Task: estimate the r²SCAN result for orthorhombic Rb3Mn4F12 in #47 (remark: the magnetic order is undecided).
Answer: magnetization M 1.00 μ_B/atom

Q: What does r²SCAN give for tetragonal Mn2CoNi2 in #139?
A: The formation energy is -0.15 eV per atom.